Computed values

Compound	Symmetry	System	Functional	Remark	Result
homogeneous gas-phase protolytic reaction between TaH2Cl3 and H2 producing TaH3Cl2 and HCl	-	-	transition-state theory with Eckart tunneling on r2SCAN-D4//ωB97X-D3(BJ)	the same calculation in ωB97M-V missed its lab check on rates	log10(k∞/cm³ molecule⁻¹ s⁻¹) at 100 °C -31.1; log10(k∞/cm³ molecule⁻¹ s⁻¹) at 200 °C -26.9; log10(k∞/cm³ molecule⁻¹ s⁻¹) at 300 °C -24.1; log10(k∞/cm³ molecule⁻¹ s⁻¹) at 400 °C -22.2
hydroxylated anatase TiO2(001), with 4.7 terminal OH per nm²	-	reaction OH* + HCOOH → O2CH* + H2O (surface group's replacement), 1.28 nm² cell	r2SCAN+rVV10	not checked against measurements; a higher saddle may lie on the way; the saddle covers only a later part of the step; the saddle covers only part of the step	energy barrier of the reverse surface reaction, from adsorbed products 0.03 eV
interstitial hydrogen near the interface between HfO2 and Si(001)	-	0.2 Å into the Si from interface 1, the upper (001) face of Si against HfO2, bonded to 1 O at charge +1, bonded to 2 Hf at charge -1	HSE06	one site in one model; its depth differs with its charge	net spin moment, q = +1 0.00 μB; shortest bond length of the H atom, to O, charge state +1 0.961 angstrom; partial charge of the hydrogen atom from intrinsic atomic orbitals, charge state +1 0.38 e
the reaction CCO* → CO* + C* on Mo(321) precovered with 18.9 O per nm²	-	1.11 nm² cell	harmonic transition-state theory on rev-vdW-DF2	this method missed its lab check on clean surfaces' barriers; the surface itself rearranges; the layer rearranges into a higher form than its reference, and a lower one may exist; an adsorbed state may be short-lived; the layer has a lower arrangement that the search missed; counts from the reactant's rearranged layer; may include a further rebuilding of the surface	log10 of the reverse rate coefficient in s⁻¹ per surface site at 300 °C, for unit coverages of the reacting species -20.6
reaction Co(EtCp)2* + H* → Co(EtCp)* + EtCpH* on Co/Si-terminated CoSi2(110)	-	EtCpH: 1-ethylcyclopentadiene	RPBE//rev-vdW-DF2	DFT didn't follow the whole path	activation barrier from reactants adsorbed at infinite separation 2.05 eV
fluorinated monoclinic HfO2(-111), with 18.3 F per nm²	-	reaction Hf(Me2amd)* + 3 F* → Hf vacancy + HfF3(Me2amd)(g) (Me2amd = N,N'-dimethylacetamidinate) at a top Hf atom (originally bonded to 6 F; already out on the surface, 6.3 Å from its lattice site), in a rebuilt form of the surface, 1.31 nm² cell	HSE06-D3(BJ)//r2SCAN+rVV10	not checked against measurements; the surface has many rebuilt forms, and lower ones may exist; the surface is metastable, as it has a lower form	ΔE_des of the etch product 2.73 eV
clean Ge(100)-p(2×2) buckled-dimer surface after addition of 6.3 HF per nm²	-	recoil ejection of HF from the surface, kick along the outward normal to the group HF as a whole, which has no covalent bonds to the surface and whose F is outermost, 1.28 nm² cell at 0 K, one trajectory after a recoil of 1.415 eV	r2SCAN molecular dynamics	may be off, as the trajectory didn't conserve energy well	force pulling the HF fragment back toward the surface at 14.8 fs 0.54 eV/Å; force pulling the HF fragment back toward the surface at 29.8 fs 0.38 eV/Å; force pulling the HF fragment back toward the surface at 47.8 fs 0.36 eV/Å; force pulling the HF fragment back toward the surface at 65.8 fs 0.28 eV/Å; force pulling the HF fragment back toward the surface at 86.8 fs 0.17 eV/Å; force pulling the HF fragment back toward the surface at 110.8 fs 0.16 eV/Å
rock salt lead selenide	-	Cu interstitial, with the pure elements as reservoirs	r2SCAN+rVV10 with HSE06 band edges	a lower state may be missing; not checked against measurements	formation energy (EF = Eg/2) 0.87 eV; equilibrium charge state for a mid-gap Fermi level 1 e
amorphous mixed oxide of indium, gallium and zinc in the atomic proportions 2:3:1	-	O atom (bonded to 2 In, 1 Ga and 1 Zn at 1.87 to 2.30 Å), defect-free, quenched sample 5	r2SCAN with semicore states	such values missed their lab check; a learned potential made the glass	¹⁷O NMR quadrupolar coupling parameter C_Q -2.12 MHz
monoclinic hafnia	P21/c, #14	Mg atom occupying a Hf lattice site paired with a Si atom occupying a Hf lattice site, charge -1, spin 1/2, about C1 symmetry, nucleus: O with 1 Si at 1.83 Å and 2 Hf at 2.10 to 2.11 Å, 2.47 Å from the atom with the most spin	r2SCAN on HSE06 geometries	this charge is never the stable one; in a test radical the isotropic part was over 25% off the all-electron value	¹⁷O A_iso -4.53 MHz; ¹⁷O anisotropic HFCC A_aniso (A∥ = A_iso + 2A_aniso) -4.15 MHz
alpha-quartz SiO2	P3221	Hf on Si's site next to P on Si's site, charge 0, spin 1/2, about C1 symmetry, nucleus: O with 1 Si at 1.63 Å, 1 P at 1.73 Å and 1 Hf at 2.82 Å, 1.73 Å from the atom with the most spin	DD-PBE0 on HSE06 geometries	this charge is never the stable one	¹⁷O A_iso -168 MHz; ¹⁷O anisotropic HFCC A_aniso (A∥ = A_iso + 2A_aniso) -28.1 MHz; electric quadrupole interaction constant eQV_zz/h of O-17 -6.12 MHz; local spin population from Voronoi analysis 0.174 electrons
Si-N bond breaking by H2O (H3PO4-assisted, aqueous, Si3N4 cluster model Si(NH2)(OH)2-NHSiH3)	-	3 further explicit waters, etchant at 1 mol/L, associative path	ωB97M-V/C-PCM//B3LYP-D4	this method missed its lab check; the change with temperature is unreliable; another of the molecules may react from a side branch more easily; ωB97M-V's Si-N barriers are far below those from measured etch rates	log10 of the Eyring rate constant per bond (s⁻¹) at 80 °C and 1 M etchant 8.4
HCl_ads + O_ads -> OH_ads + Cl_ads on Ni2Al3(10-11) (Al-terminated)	-	-	rev-vdW-DF2	not checked against measurements	reaction energy with each species adsorbed separately -1.46 eV
MoO2Cl2 + GeH4 → Mo(GeH3O)(OH)Cl2 (addition, gas phase)	-	-	transition-state theory with Eckart tunneling on CCSD(T)//ωB97X-D3(BJ)	not checked against measurements; needs a change of spin, so may be far slower; may be far slower at low pressure; a path in another spin may be far faster; its basis overbinds saddles with such heavy atoms, so the barrier is probably too low	log10 k_HPL (singlet pathway, T = 100 °C, k in cm³/molecule/s) -36.3; log10 k_HPL (singlet pathway, T = 200 °C, k in cm³/molecule/s) -31.5; log10 k_HPL (singlet pathway, T = 300 °C, k in cm³/molecule/s) -28.3; log10 k_HPL (singlet pathway, T = 400 °C, k in cm³/molecule/s) -26.0
amorphous In-Ga-Zn oxide (In:Ga:Zn = 1:4:1)	-	O atom (bonded to 2 In, 1 Ga and 1 Zn; to 2 In and 1 Ga without the defect; 3.30 Å from the defect) at an O vacancy holding two H (charge +2; as one H on metal and a hydroxyl; the missing O was bonded to 2 Ga and 1 Zn; nearest metals Ga at 1.9 Å, Ga at 2.2 Å, Zn at 2.6 Å, Ga at 3.0 Å and Ga at 3.6 Å)	LAK on r2SCAN geometries	such values missed their lab check; a learned potential made the glass	¹⁷O NMR quadrupolar coupling parameter C_Q 1.82 MHz
[Ru(C3H4N2)3(H2O)3]3+ in water	-	octahedral, doublet, ligand bound by 3 ring N, protonated at ring N ×3; ligand, in any protonation state: imidazole	B3LYP-D4/C-PCM with no outer waters	-	maximum harmonic frequency ω_max 3804 cm-1